Computed values

PBEsol gives Cu3In2Sb (Amm2) a D(E) averaged from about 0.2 eV below to about 0.2 eV above E_F of 0.342 states/eV per atom.
PBEsol gives Mn2GeIn (P4/mmm) (remark: without LO-TO splitting) an ω_max(Γ) of 232 cm-1.
PET-MAD-S 1.6 (machine-learned potential) predicts that ZrSi7C3Ge5 (R3m) (remark: without LO-TO splitting) has an ω_max(Γ) of 770 cm-1.
r²SCAN predicts that Ru5Al2In (Cmmm) has a volumetric mass density of 9.711 g/cm^3, a ⟨d_NN⟩ of 2.626 Å, an a-axis lattice constant of 6.140 Å, a b of 8.676 Å, a c of 4.328 Å and an average nearest-neighbor distance at the 12-coordinate Ru site of 2.785 Å.
PBEsol gives YNiCu (Pmma) an average volume per atom of 17 A^3/atom.
r²SCAN predicts that CaLaAu2Pb2 (P-3m1) has an E_form of -0.7 eV per atom.
r²SCAN predicts that PbH3Br (Cmc21) (pressure: 5 GPa) has a direction-averaged hole mass m_h (harmonic mean) of 0.748 m_0.
r²SCAN gives CrIrGa (P3m1) a D(E) averaged from about 0.2 eV below to about 0.2 eV above E_F of 0.563 states/eV per atom, a spin polarization P close to the Fermi level of 69.55 %, a Hill shear modulus of 59.46 GPa, an E_VRH of 161.0 GPa, an elastic stiffness coefficient c11 of 306.0 GPa and an elastic stiffness coefficient c12 of 170.6 GPa.